Simulation summary

At the r²SCAN + harmonic transition-state theory level, regular network In-O bond near the interface of a-InGaZnO4 with an a-Al2O3 overlayer (3.3 Å into the amorphous InGaZnO4 from interface 2, total charge 0, reaction: In-O + H2 → In-H + H-O) (remark: one path at one site in one model; may include a change elsewhere in the stack; only H's modes are counted, with one too many at the saddle; no tunnelling; not checked against measurements) shows a H/D KIE for the forward step at 125 °C of 1.1 and a H/D KIE for the forward step at 400 °C of 1.2. According to r2SCAN meta-GGA, the F_i-Al_Ga complex in hexagonal gallium nitride (charge -1) (remark: such values missed their lab check) has a N 1s EB(defective) − EB(pristine) in the initial-state picture for an atom 1.9 Å from the defect centre of -0.95 eV, an initial-state N 1s core-level binding-energy shift relative to the perfect crystal, averaged over 2 atoms 2.0 Å from the defect center of -1.04 eV, a N 1s EB(defective) − EB(pristine) in the initial-state picture for an atom 2.9 Å from the defect centre of -0.54 eV, an initial-state N 1s core-level binding-energy shift relative to the perfect crystal (single atom 3.0 Å from the defect center, lower value of the 2 inequivalent sites at that distance) of -0.75 eV and a nitrogen 1s initial-state chemical shift in binding energy, referenced to the perfect lattice and averaged over the 2 atoms in the higher-valued of 2 distinct sets lying 3.0 Å from the centre of the defect of -0.67 eV. According to r2SCAN meta-GGA, Cl on the Si site at the (111) twin boundary in MnP-type NiSi (2.63 solute atoms per nm²) has a minimum Cl-Ni internuclear distance of 2.25 Å and a change in grain boundary normal expansion with respect to the clean boundary of 0.19 Å. At the HSE06 hybrid DFT level, interstitial Mo in rutile MgF2 [P42/mnm] (remark: this charge state isn't settled) shows a nearest-neighbour Mo–F distance, charge state +4 of 1.93 Å, a nearest-neighbour Mo–F distance, charge state +3 of 2.00 Å, a nearest-neighbour Mo–F distance, charge state +2 of 2.07 Å, a nearest-neighbour Mo–F distance, charge state +1 of 2.16 Å, a nearest-neighbour Mo–F distance, charge state 0 of 2.19 Å and a nearest-neighbour Mo–F distance, charge state -1 of 2.28 Å.